Simulation summary

formula & case & method & shortest distance from the molecule's N to the surface's Ti [Å] & height of the precursor's Mo above the undisturbed layer's top heavy atom [Å] & net Bader charge of the adsorbed molecule [e] \\
\hline
clean TiN(100) surface & bis(tert-butylimido)bis(dimethylamido)molybdenum adsorbed on a full inhibitor layer of trimethoxy(propyl)silane (bound by Si(nPr)(OMe)3 → SiC5H13O2* + CH3O*; 1.7 per nm²), less one molecule per cell,, 1.78 nm² supercell & r2SCAN+rVV10 & 1.92 & -2.0 & -1.13 \\